Simulation summary

## alpha-CdSO4, at 4 GPa
r2SCAN results
distance from sulfur to the furthest atom in its first coordination sphere: 1.476 Å
volume change: -4.765 %

## chalcopyrite ZnGeP2 (I-42d), -1.5% biaxial strain in the (001) plane
PET-OMat-S+D3(BJ) (machine-learned potential) results
strain energy per atom: 3.695 meV/atom
mean in-plane stress (negative in compression): -2.034 GPa

## SrHfP2 (#166)
PET-MAD-S 1.6 (machine-learned potential) results
single-crystal elastic constant C44: 73.60 GPa
polycrystalline Poisson's ratio ν (Hill average): 0.206
longitudinal acoustic velocity (polycrystalline average): 5.244 km/s
S-wave velocity of the polycrystalline material: 3.192 km/s
elastic-constant Debye temperature TD: 371.1 K

## Ni2CuAgC8N8 (#38)
rVV10 results
remark: doubtful
formation energy from the elements: 0.39 eV per atom